Computed values

crystal  symmetry  functional  result
SrMg2Bi2  P-3m1, trigonal  r²SCAN+rVV10  average QTAIM charge of Sr 1.42 e; average QTAIM charge of Mg 1.52 e; average QTAIM charge of Bi -2.23 e
MnPd2Cu  I4/mmm, tetragonal  r²SCAN  average QTAIM charge of Mn 0.92 e; average QTAIM charge of Pd -0.52 e; average QTAIM charge of Cu 0.12 e
AgAlO2  R3m, rhombohedral  r²SCAN  average QTAIM charge of Ag 0.55 e; average QTAIM charge of Al 2.58 e; average QTAIM charge of O -1.57 e
V6PdGe  Pm-3, cubic  r²SCAN  average QTAIM charge of V 0.54 e; average QTAIM charge of Pd -1.82 e; average QTAIM charge of Ge -1.43 e
Li3NiIn2O6  C2/m, monoclinic  r²SCAN+U  average QTAIM charge of Li 0.91 e; average QTAIM charge of Ni 1.41 e; average QTAIM charge of In 1.88 e; average QTAIM charge of O -1.32 e
Na5UO5  C2/m, monoclinic  r²SCAN+U  average QTAIM charge of Na 0.85 e; average QTAIM charge of U 2.72 e; average QTAIM charge of O -1.40 e
Cu3AsSe4  P-43m, cubic  r²SCAN  average QTAIM charge of Cu 0.45 e; average QTAIM charge of As 0.56 e; average QTAIM charge of Se -0.48 e
Sc5Pd6Cu  Immm  r²SCAN  average QTAIM charge of Sc 1.61 e; average QTAIM charge of Pd -1.32 e; average QTAIM charge of Cu -0.09 e